Sr$_2$NbN$_3$ (C2/c, No. 15) | r2SCAN shifted to the HSE06 gap | theoretical offset of the absorption onset above the band gap 0.44 eV | photon energy hν at the 10 per micron onset of direct absorption 2.96 eV | α at 589 nm (direct transitions only) 0.00 per μm | ideal solar conversion efficiency of a 0.5 micron thick PV cell without phonon-assisted absorption 11.0 %
Sc3NiGa3Sn2 (P-62m) | r2SCAN | mean Bader basin volume V$_{Bader}$ of Sc 12.3 Å³ | mean Bader basin volume V$_{Bader}$ of Ni 16.5 Å³ | mean Bader basin volume V$_{Bader}$ of Ga 18.8 Å³ | mean Bader basin volume V$_{Bader}$ of Sn 31.0 Å³